Crystal & Symmetry & Functional & Volume [Å³/atom] \\
\hline
FeCoPd & P3m1 & DFT-PBEsol & 12.3 \\